With r²SCAN+rVV10, we obtain for a freestanding ZrO₂ membrane with (111) faces and 5 cation layers, derived from the monoclinic P21/c polymorph (double-sided H₂O adsorption, 5 per side per 49 Å² cell) (remark: not checked against measurements) a mean cation Bader charge in cation layer 1 (counted from the surface, mean of both faces) of 2.69 e, a mean cation Bader charge in cation layer 2 (counted from the surface, mean of both faces) of 2.67 e and a mean cation Bader charge in cation layer 3 (counted from the surface, mean of both faces) of 2.67 e. With r²SCAN+rVV10, we obtain for a free-standing (111) film of 5 cation layers cut from monoclinic (P21/c) HfO2 (with 1 NH3 taken up on each face per 49 Å² cell) (remark: not checked against measurements) a mean cation Bader charge in cation layer 1 (counted from the surface, mean of both faces) of 2.62 e, a mean cation Bader charge in cation layer 2 (counted from the surface, mean of both faces) of 2.65 e and a mean cation Bader charge in cation layer 3 (counted from the surface, mean of both faces) of 2.65 e.